Simulation summary

Within PBEsol, with HSE06's band energies, InGaO3 (R-3) (carriers: electrons) is found to have an acoustic-phonon resistivity share ρac/ρ for electrons (nearest 5%) of 0.00 % and a conduction-band density-of-states mass from the HSE06 band structure of 0.23 m₀.
Within PBEsol, with HSE06's band energies, BeAl2C2 (I-42d) (carriers: electrons) is found to have an acoustic-phonon resistivity share ρac/ρ for electrons (nearest 5%) of 25 % and a conduction-band density-of-states mass from the HSE06 band structure of 0.29 m₀.
Within PBEsol, with HSE06's band energies, 1T-GeS2 (P-3m1, #164) (carriers: electrons) is found to have an acoustic-phonon resistivity share ρac/ρ for electrons (nearest 5%) of 15 % and a conduction-band density-of-states mass from the HSE06 band structure of 1.39 m₀.